Calculated properties

| formula | symmetry | case | method | remark | result |
|---|---|---|---|---|---|
| C40 MoSi₂ | - | Cu interstitial defect | DD-RSH-CAM | - | distance between Cu and its nearest neighbor Si in the +1 charge state 2.08 angstrom |
| diamond cubic Si | - | Cu interstitial defect | hybrid DFT (HSE06) | - | distance between Cu and its nearest neighbor Si in the +1 charge state 2.42 angstrom |
| 4H-SiC | P6₃mc | substitutional Cu impurity at the C site, substitutional site 2a, coordination number 4 with Si ligands, mean bond length at the site 1.89 Å | hybrid DFT (HSE06) | - | distance between Cu and its nearest neighbor Si in the +3 charge state 2.28 angstrom; off-center distance of the Cu dopant, charge state +3 0.54 angstrom; distance between Cu and its nearest neighbor Si in the +2 charge state 2.16 angstrom; off-center distance of the Cu dopant, charge state +2 0.29 angstrom; distance between Cu and its nearest neighbor Si in the +1 charge state 2.15 angstrom; off-center distance of the Cu dopant, charge state +1 0.22 angstrom |
| GeSi₃ | P-4m2 | substitutional Cu impurity at the Ge site, atomically ordered alloy | hybrid DFT (HSE06) | this charge state isn't settled | distance between Cu and its nearest neighbor Si in the +1 charge state 2.34 angstrom; off-center distance of the Cu dopant, charge state +1 0.05 angstrom |